Computed values

| Compound | Symmetry | Case | Functional | Remark | Result |
|---|---|---|---|---|---|
| Tl4Sc3NpSe8 | R-3m | - | r²SCAN+rVV10 | - | mean Bader charge on thallium atoms 0.57 e; mean Bader charge on scandium atoms 1.80 e; mean Bader charge on neptunium atoms 1.77 e; mean Bader charge on selenium atoms -1.18 e |
| W2Li2O7 | P-1, no. 2 | Cl_O, Wyckoff position 2i (0.08, 0.71, 0.87), at the chemical potential limit that most favours the defect | r²SCAN with HSE06 band edges | further charges may be stable | E_form (EF at midgap) 0.41 eV |
| Ir3Sr2O9 | I23, no. 197 | - | r2SCAN | - | Vzz at the Ir nucleus -28.4 ×10²¹ V/m²; iridium electric field gradient (EFG) asymmetry parameter 0.82 |
| HfMo2 on AlGaN2(0001) | - | - | r²SCAN with HSE06 band edges | this method failed its lab check | Schottky barrier height for electrons 1.17 eV; Schottky barrier height for holes 3.02 eV |
| heidornite (Na2Ca3B5O18S2H2Cl) | - | at a temperature of 300 K | r2SCAN | - | four-phonon scattering as a percentage of all scattering of heat-carrying phonons 13; coherence contribution to lattice thermal conductivity in percent 40 |
| glassy Cu34Zr23P22Fe21 | - | - | r2SCAN | a learned potential made the glass; the density missed its lab check | mean coordination by solid-angle shells 11.457; mean bond length by solid-angle shells 2.703 Å |
| Ta3O8 | Pmma, no. 51 | - | r2SCAN | - | elastic constant C12 58.6 GPa; elastic constant C22 599 GPa; elastic constant C23 60.7 GPa |
| Ga2InAg3Se6 | I-4, no. 82 | - | HSE06 + spin-orbit coupling | - | undoped a-axis Seebeck coefficient at 600 K -766 μV/K; thermoelectric power of the undoped crystal parallel to the c axis at 600 K -745 μV/K |